Computed values

When a (010) slab of TiCo3Al2 (space group Cmmm, orthorhombic) (6.1 Å slab) is calculated with BEEF-vdW (remark: doubtful: it includes the strain energy of another functional's geometry), the specific surface energy is 2.23 J m-2.